DFT results

According to r2SCANh, actinium nitride (AcN) (space group No. 186) has a calculated lowest direct bandgap of 1.54 eV and a ρ of 8.05 g/cm3.